Computed values

compound, symmetry, system, measured, theory, remark, result
β-Lu₂Si₂O₇, -, Mg replacing Lu, -, HSE06 hybrid DFT, further charges may be stable, 0–0 transition energy for electron capture starting from charge state 0 5.61 eV; Franck–Condon shift for electron capture at charge 0 1.42 eV; mean phonon energy of the q → q − 1 electron-capture transition with q = 0 71 meV; lower bound on the electron–phonon coupling strength (Huang–Rhys S) for electron capture at defect charge 0 19.9; classical electron capture barrier for charge state 0 3.08 eV; luminescence band maximum for radiative capture of an electron by the defect with charge 0 4.19 eV
zircon-type ScVO4, I41/amd, V on Sc's site, -, HSE06 hybrid DFT, further charges may be stable, 0–0 transition energy for electron capture starting from charge state +1 2.35 eV; Franck–Condon shift for electron capture at charge +1 0.87 eV; mean phonon energy of the q → q − 1 electron-capture transition with q = +1 93 meV; classical electron capture barrier for charge state +1 0.62 eV; luminescence band maximum for radiative capture of an electron by the defect with charge +1 1.47 eV; full width at half maximum of the emission band at 300 K for electron capture at charge +1 0.69 eV
Pb₃GeO₅, P2₁, interstitial O, -, DD-RSH-CAM, further charges may be stable, trap level E_t − E_v (0/2+) 1.21 eV; trap depth E_c − E_t (0/2+) 2.75 eV; trap level E_t − E_v (2−/0) 2.07 eV; trap depth E_c − E_t (2−/0) 1.89 eV
T′-phase CuLa₂O₄(101) slab, -, "outermost layer CuO, subsurface O and, on the other side, outermost layer O, subsurface La", -, r2SCAN meta-GGA, -, mean E_surf 0.99 J/m2; average isotropic surface stress (positive = tensile) 1.6 N/m
AlZn₂CuSe₄, I-42m, Zn-on-Cu antisite, -, HSE06 hybrid DFT, -, trap level E_t − E_v (0/+) 2.21 eV; donor ionization energy (0/+) 0.02 eV
Al₆AuDy₂Si₄(10-14) slab, R-3m, "outermost layer Si, subsurface DyAl₂", -, r2SCAN meta-GGA, -, mean tensile surface stress (τ_11 + τ_22)/2 1.4 N/m
MgBeS2, I-42d, "Mg vacancy, in the growth that favours it most", -, r2SCAN with HSE06 band edges, -, formation energy in the +4 charge state with the Fermi level at the valence band maximum 0.21 eV; formation energy in the +2 charge state with the Fermi level at the valence band maximum 0.17 eV; formation energy in the +1 charge state with the Fermi level at the valence band maximum 1.32 eV; formation energy in the 0 charge state with the Fermi level at the valence band maximum 2.21 eV; formation energy in the -1 charge state with the Fermi level at the valence band maximum 3.52 eV; formation energy in the -2 charge state with the Fermi level at the valence band maximum 5.63 eV
rhombohedral CrLaO₃(11-20) slab, -, "outermost layer 2 O, subsurface O, from the bulk band edges", -, HSE06 hybrid DFT, -, valence band maximum below the vacuum level 6.33 eV
CdCu₂SiTe₂S₂, Fmm2, "Te vacancy defect, under the most favorable growth conditions for the defect", -, r2SCAN with HSE06 band edges, further charges may be stable, formation energy in the 0 charge state with the Fermi level at the valence band maximum 1.35 eV
ZnCdGe₂As₄(110) slab, I-4, "outermost layer As, subsurface ZnGe, from the bulk band edges", -, r2SCAN meta-GGA, -, EA 4.77 eV
BiMgBaF, P4/nmm, Ba vacancy defect, -, HSE06 hybrid DFT, further charges may be stable, acceptor ionization energy (−/0) 0.05 eV; trap depth E_c − E_t (−/0) 1.45 eV; trap level E_t − E_v (2−/−) 0.19 eV; trap depth E_c − E_t (2−/−) 1.31 eV
ZrNiAl-type SnPdLa(10-10) slab, -, "outermost layer half a layer of SnPdLa, subsurface Sn", -, r2SCAN meta-GGA, -, Δz of surface Pd (positive away from the slab center) -0.42 Å; Δz of surface La (positive away from the slab center) -0.16 Å; Δz of surface Sn (positive away from the slab center) 0.06 Å
chalcopyrite Ga₂AsP, I-42d, "interstitial P, under the most favorable growth conditions for the defect", -, r2SCAN with HSE06 band edges, -, defect formation energy at mid-gap 3.54 eV
C₇H₆Cl₂N₄, P2₁/c, "Br replacing Cl, 4e site (0.21, 0.54, 0.84), in equilibrium with the decomposition products of the host", -, r2SCAN+rVV10 with HSE06 band edges, -, formation energy in the 0 charge state with the Fermi level at the valence band maximum 1.27 eV
CoMg₄La(100) slab, Pmma, "outermost layer half a layer of LaMgCo, subsurface Mg", -, r2SCAN meta-GGA, -, work function φ 3.01 eV
HfCa₂S₄(201) slab, Cmmm, "outermost layer S, subsurface Ca₂HfS₂", -, r2SCAN meta-GGA, -, specific surface energy 0.45 J/m2
sanbornite (BaSi₂O₅), -, "(110) surface, outermost layer O, subsurface O and SiO", -, r2SCAN meta-GGA, -, calculated E_gap at the surface 3.25 eV
Gd2S3-type Y₂O₃, -, "Ca replacing Y, on the 4c site with fractional coordinates (0.18, 0.25, 0.2)", -, r2SCAN with HSE06 band edges, -, full width at half maximum of the emission band at 300 K for electron capture at charge 0 0.74 eV
Ag₂Zr, I4/mmm, "neutral Zr vacancy defect, Zr-rich regime", -, r2SCAN meta-GGA, "Another defect let the crystal relax to a form that is 6 meV per atom lower, so the crystal may be unstable, though in a metal so small a gain may come from the sampling of k-points", formation energy of the unrelaxed defect 1.58 eV; variation of the total magnetic moment 1.1 μB
InCd₂AgSe₄, I-42m, In-on-Cd antisite, -, DD-RSH-CAM, -, trap level E_t − E_v (0/+) 1.63 eV; donor ionization energy (0/+) 0.01 eV
Al₂Ag₂TeSe₃, C2, "Te vacancy defect, under the most favorable growth conditions for the defect", -, r2SCAN+rVV10 with HSE06 band edges, -, defect formation energy at mid-gap 2.29 eV
Bi₂PdRuHf₂, I-42d, "Sn replacing Bi, under the most favorable growth conditions for the defect", -, r2SCAN with HSE06 band edges, -, defect formation energy at mid-gap 0.37 eV
Ti₄P₃(310) slab, I-43d, "outermost layer Ti, subsurface P", -, r2SCAN meta-GGA, -, work function φ 3.66 eV
Ni₃P₂(201) slab, C2/m, "outermost layer Ni, subsurface P", -, r2SCAN meta-GGA, -, specific surface energy 0.95 J/m2
θ-Al2O3, C2/m, N on O's site, -, HSE06 hybrid DFT, -, total magnetic moment in charge state +3 0 μB; total magnetic moment in charge state +2 1 μB; total magnetic moment in charge state +1 0 μB; total magnetic moment in charge state 0 1 μB; total magnetic moment in charge state -1 0 μB
SnPbS₂, Pmc2₁, -, -, r2SCAN+rVV10, -, calculated electronic band gap of a single layer 1.80 eV; calculated minimum direct band gap of the monolayer 1.96 eV
TiBa₂Ge₂O₈, P4bm, -, "density = 4.89 g/cm³ (fresnoite type, powder, X-ray)", r2SCAN meta-GGA, -, energy above hull (E_hull) 9 meV atom⁻¹; cohesive energy (E_coh) 5.71 eV/atom; ρ_calc 4.80 g/cc
Hf₃Y₄O₁₂, P-1, "N replacing O, 2i position, fractional coordinates 0.48, 0.12, 0.41", -, r2SCAN with HSE06 band edges, -, unpaired electron number in the q = +3 state 0.00; unpaired electron number in the q = +2 state 1; unpaired electron number in the q = +1 state 0.00; unpaired electron number in the q = 0 state 1; unpaired electron number in the q = -1 state 0.00
GaSnI2Br, Cmcm, -, -, r2SCAN+rVV10, -, first-neighbor distance r(Sn–Br) 2.97 Å; first-neighbor distance r(Ga–Br) 3.07 Å; first-neighbor distance r(Sn–I) 3.15 Å
SiO₂(001) slab, P-1, "outermost layer O, subsurface Si", -, r2SCAN meta-GGA, -, Δz of surface O (positive away from the slab center) 0.14 Å
MnGe2F6, P21/c, "(011) surface, ending in half a plane of F over Ge, half a plane of F and GeF, from the bulk band edges", -, r2SCAN+U, -, EA 2.44 eV
rhombohedral LaOF, R-3m, "interstitial H atom, under the most favorable growth conditions for the defect", -, r2SCAN with HSE06 band edges, -, formation energy in the +1 charge state with the Fermi level at the valence band maximum -1.66 eV; formation energy in the -1 charge state with the Fermi level at the valence band maximum 4.97 eV